Simulation summary

## amorphous In-Ga-O with In:Ga = 1:2, O atom (bonded to 1 In and 2 Ga at 1.85 to 2.28 Å), quenched sample no. 3, free of defects
LAK on r2SCAN geometries results
remark: such values missed their lab check; a learned potential made the glass
quadrupole coupling C_Q of ¹⁷O: 2.87 MHz

## amorphous In2O3, O atom (bonded to 3 In at 2.03 to 2.07 Å), quenched sample no. 6, free of defects
LAK on r2SCAN geometries results
remark: such values missed their lab check; a learned potential made the glass
quadrupole coupling C_Q of ¹⁷O: 5.01 MHz

## amorphous InGaZnO4 quenched at 3 K/ps, O atom (bonded to 2 In and 2 Ga; 3.01 Å from the defect) at interstitial H (charge -1; as a hydroxyl; nearest metals Ga at 2.4 Å, Zn at 2.4 Å, In at 2.5 Å, In at 2.8 Å and Ga at 3.3 Å)
HSE06 on r2SCAN geometries results
remark: such values missed their lab check; a learned potential made the glass; it may ionize in a larger cell; metals trap two of the electrons, and in HSE06 such forms are almost never as stable as charge +1; includes a lasting rearrangement of the glass
quadrupole coupling C_Q of ¹⁷O: 2.75 MHz

## amorphous mixed oxide of indium, gallium and zinc in the atomic proportions 2:1:3, O atom (bonded to 4 Zn at 1.92 to 2.05 Å), quenched sample no. 6, free of defects
r2SCAN with semicore states results
remark: such values missed their lab check; a learned potential made the glass
quadrupole coupling C_Q of ¹⁷O: 2.55 MHz

## amorphous In-Ga-O with In:Ga = 2:1, O atom (bonded to 2 In and 1 Ga; 3.87 Å from the defect) at an O vacancy (charge 0; the missing O was bonded to 2 In and 1 Ga; nearest metals In at 1.9 Å, In at 2.1 Å, Ga at 2.2 Å, In at 3.6 Å and In at 3.6 Å)
LAK on r2SCAN geometries results
remark: such values missed their lab check; a learned potential made the glass; it may ionize in a larger cell
quadrupole coupling C_Q of ¹⁷O: 3.39 MHz

## amorphous mixed oxide of indium, gallium and zinc in the atomic proportions 5:1:6, O atom (bonded to 2 In and 3 Zn; 2.72 Å from the defect) at an O vacancy holding two H (charge +2; as one H on metal and a hydroxyl; the missing O was bonded to 1 In and 2 Zn; nearest metals Zn at 1.9 Å, Zn at 2.0 Å, In at 2.2 Å, Zn at 2.7 Å and Zn at 3.1 Å)
DFT (r2SCAN) results
remark: such values missed their lab check; a learned potential made the glass
quadrupole coupling C_Q of ¹⁷O: 2.10 MHz
field-gradient asymmetry η: 0.60

## amorphous Ga-Zn-O with Ga:Zn = 1:1, O atom (bonded to 2 Ga and 1 Zn; 3.31 Å from the defect) at an O vacancy holding one H (charge +1; as H on metal; the missing O was bonded to 2 Ga and 1 Zn; nearest metals Ga at 1.5 Å, Ga at 2.1 Å, Zn at 2.3 Å, Ga at 3.3 Å and Ga at 3.4 Å)
DFT (r2SCAN) results
remark: such values missed their lab check; a learned potential made the glass
quadrupole coupling C_Q of ¹⁷O: 5.01 MHz
field-gradient asymmetry η: 0.29

## amorphous In-Zn oxide (In:Zn = 1:1), O atom (bonded to 2 In and 2 Zn; 3.08 Å from the defect) at an O vacancy (charge 0; the missing O was bonded to 1 In and 3 Zn; nearest metals In at 1.9 Å, Zn at 2.0 Å, Zn at 2.3 Å, Zn at 2.4 Å and In at 2.9 Å)
LAK on r2SCAN geometries results
remark: such values missed their lab check; a learned potential made the glass; it may ionize in a larger cell
quadrupole coupling C_Q of ¹⁷O: 2.81 MHz